PBEsol on rescaled r²SCAN geometries run on Al3Zr [I4/mmm], freestanding (001) thin film (t = 5.38 nm), D0_23 structure, 37-layer slab, both surfaces Al-terminated, cut plane 2.14 Å above the next mixed Al/Zr layer (remark: not checked against measurements) finished: E − E_bulk per atom (0 K, μ of excess atoms set to that of metallic Al) = 0.057 eV atom⁻¹, surface energy per nominal area at 0 K (excess atoms referenced to Al metal) = 1.43 J/m²
RPBE on rescaled r²SCAN geometries run on Ni2Al3 [P-3m1], freestanding (11-20) thin film (t = 0.8 nm), 4-layer slab (remark: not checked against measurements) finished: per-atom excess energy E_exc vs. bulk (0 K) = 0.330 eV atom⁻¹, energy relative to bulk, normalised to the nominal surface area (T = 0 K) = 1.51 J/m²
RPBE on rescaled r²SCAN geometries run on AuAl2 [Fm-3m], freestanding (100) thin film (t = 1.1 nm), 7-atomic-layer slab with two Al-terminated surfaces (remark: not checked against measurements) finished: E − E_bulk per atom (0 K, μ of excess atoms set to that of metallic Al) = 0.289 eV atom⁻¹, surface energy per nominal area at 0 K (excess atoms referenced to Al metal) = 1.37 J/m²
RPBE on rescaled r²SCAN geometries run on PdSi [Pnma], isolated [001] wire in vacuum, 0.43 nm in diameter,, modeled as a periodic Pd3Si3 cell of 6 atoms (remark: not checked against measurements; partly reconstructed from the ideal cut) finished: per-atom excess energy E_exc vs. bulk (0 K) = 1.056 eV atom⁻¹, energy relative to bulk, normalised to the nominal surface area (T = 0 K) = 1.20 J/m²
r2SCAN run on Mo2N [I41/amd], free-standing 0.48 nm diameter [110] nanowire, 9 atoms per repeat, as Mo6N3 (remark: not checked against measurements; partly reconstructed from the ideal cut; magnetic here, unlike the bulk, perhaps spuriously) finished: per-atom excess energy E_exc vs. bulk (0 K) = 1.539 eV atom⁻¹, energy relative to bulk, normalised to the nominal surface area (T = 0 K) = 2.46 J/m²
PBEsol on rescaled r²SCAN geometries run on Pt2Si [I4/mmm], free-standing 1.83 nm thick (112) film, 9 atomic layers (remark: not checked against measurements) finished: per-atom excess energy E_exc vs. bulk (0 K) = 0.173 eV atom⁻¹, energy relative to bulk, normalised to the nominal surface area (T = 0 K) = 1.66 J/m²
PBEsol on rescaled r²SCAN geometries run on Cu2Al3 [P-3m1], freestanding (11-20) thin film (t = 0.61 nm), 3-layer slab (remark: not checked against measurements) finished: per-atom excess energy E_exc vs. bulk (0 K) = 0.339 eV atom⁻¹, energy relative to bulk, normalised to the nominal surface area (T = 0 K) = 1.15 J/m²
PBEsol on rescaled r²SCAN geometries run on TaSi2 [P6222], isolated [2-1-10] wire in vacuum, 0.83 nm in diameter,, modeled as a periodic Ta6Si12 cell of 18 atoms (remark: not checked against measurements; partly reconstructed from the ideal cut) finished: per-atom excess energy E_exc vs. bulk (0 K) = 0.991 eV atom⁻¹, energy relative to bulk, normalised to the nominal surface area (T = 0 K) = 2.30 J/m²